Computed values

| crystal | space group | case | method | remark | result |
|---|---|---|---|---|---|
| rhombohedral O1 Ta1 | R-3m, No. 166 | at 8 GPa | r²SCAN | without LO-TO splitting | highest optical phonon frequency at Γ 389 cm⁻¹ |
| Ge4SSeTe2 | R3m | -1.5% biaxial strain in the (0001) plane | vdW-DF-cx | doubtful: the gap is so narrow that the bands may be crossed or inverted | calculated min. direct gap 0.668 eV |
| triclinic In2 O3 S3 Si2 | P1, No. 1 | +2% uniaxial strain along [001] | PET-MAD-S 1.6 (machine-learned potential) | - | atomic volume 17.3 Å3/atom |
| RbAg3TeSe | P3m1 | - | HSE06 | - | ΔEf -0.50 eV/atom |